RbMg4Sb3 (space group P4/mmm), -0.5% uniaxial strain along [001] by DFT (PBEsol) -> hole conductivity effective mass (directional harmonic mean) 0.515 m0, strain energy per atom 0.074 meV per atom, uniaxial stress (tension positive) -0.156 GPa
In₂Mg₃Pd₄ (space group P3̄m1, no. 164) by MACE-MPA-0 (machine-learned potential) -> enthalpy of formation -0.61 eV/atom
Fe₃Mn₂Ni₅ (space group P4/mmm, no. 123) by vdW-DF-cx -> net magnetic moment μ 1.27 μ_B/atom
AlCu₅NiRu (space group Pmm2, no. 25) by optPBE-vdW -> electronic DOS in a window of about ±0.2 eV centered on the Fermi energy 0.794 states/eV per atom
FeMn₂Nb (space group P4/mmm, no. 123), on the lattice of NbRu2Fe by MS1 -> electronic DOS in a window of about ±0.2 eV centered on the Fermi energy 1.075 states/eV per atom, average electron speed at the Fermi level 2.874 10⁵ m/s, DOS spin polarization near EF -56.63 %, largest local magnetic moment (spin contribution) 2.790 μB
GaIO₆Pb (space group P312, no. 149) by DFT (PBEsol) -> elastic stiffness c13 60.79 GPa, elastic stiffness c33 116.0 GPa, elastic stiffness c44 42.31 GPa, Poisson's ratio from the Hill-averaged bulk and shear moduli 0.310, longitudinal sound velocity vl (polycrystalline) 4.944 km/s, polycrystalline shear wave velocity 2.595 km/s
Cs₂F₄InK (space group Cm, no. 8) by SCAN -> calculated VBM–CBM gap 3.47 eV
F₆GaSb (space group R3̄, no. 148) by r2SCAN meta-GGA -> elastic stiffness c44 42.60 GPa, Poisson's ratio from the Hill-averaged bulk and shear moduli 0.130, longitudinal sound velocity vl (polycrystalline) 3.383 km/s, polycrystalline shear wave velocity 2.206 km/s, Debye temperature ΘD from the average sound velocity 298.2 K